DFT results

According to r2SCAN+rVV10, an adsorbed Ni atom on an isolated WSe2 monolayer (2H polytype) with both in-plane lattice constants expanded by 4% (remark: the same atoms are lower as another defect; not checked against measurements) has a binding energy of the free neutral atom to the sheet (positive if bound) of 2.80 eV.